Calculated properties

compound  symmetry  theory  result
In3Y2SbTe6  Cm, #8  PBEsol  ρ_calc 6.019 g cm⁻³; avg. NN distance r_NN 3.087 angstrom; lattice parameter a 7.467 angstrom; lattice constant b 12.95 angstrom; lattice parameter c 8.424 angstrom; conventional-cell β 107.2 °
SrGeP2  I-42d, #122  r2SCAN  ρ_calc 3.794 g cm⁻³; avg. NN distance r_NN 2.507 angstrom; lattice parameter a 6.963 angstrom; lattice parameter c 8.024 angstrom; mean distance d_avg of the 4 nearest atoms from the Sr site 3.071 angstrom
Mg3Zr2Ru  P4/mmm, #123  r2SCAN  ρ_calc 4.758 g cm⁻³; avg. NN distance r_NN 2.949 angstrom; lattice parameter a 3.204 angstrom; lattice parameter c 12.11 angstrom; mean distance d_avg of the 13 nearest atoms from the Zr site 3.097 angstrom
ordered Hg0.25Cd0.75S0.25Te0.75  R3m, #160  r2SCAN  ρ_calc 6.047 g cm⁻³; avg. NN distance r_NN 2.728 angstrom; lattice parameter a 4.524 angstrom; lattice parameter c 44.28 angstrom; mean distance d_avg of the 4 nearest atoms from the Hg site 2.817 angstrom